- ZnGeO3 ilmenite: r2SCANh theoretical minimum direct band gap 4.45 eV, theoretical E_gap with SO coupling 4.27 eV, crystal density 6.33 g/cm3, E_hull (compound itself excluded from the hull) 17 meV atom⁻¹
- orthorhombic PrSmS3 in Pnma: hybrid DFT (HSE06) (remark: 4f levels left out) theoretical minimum direct band gap 1.50 eV
- orthorhombic Na5AsSe4Br2 in Amm2: hybrid DFT (HSE06) theoretical minimum direct band gap 2.22 eV
- monoclinic BaCdF4 in C2/c: r2SCAN+rVV10 theoretical minimum direct band gap 5.16 eV